Calculated properties

Calculations on YAlN$_{2}$ [C2/m, #12] with PET-OMAD-S (machine-learned potential) yield an enthalpy of formation of -1.4 eV/atom.
Calculations on ScTa$_{5}$ [P$\bar{6}$2m, #189] with r2SCAN yield an enthalpy of formation of 0.3 eV/atom.